Calculated properties

Si, C_Si-F_i complex, defect charge -1, Cs symmetry, near-C2v geometry by PBEsol at r2SCAN's lattice => average distance between the defect C and its 2 neighbouring Si atoms in a supercell of 64 lattice sites sampled at a single k-point 1.976 Å, length of the shortest F–Si bond at the defect center in a supercell of 64 lattice sites with single-k-point sampling 1.859 Å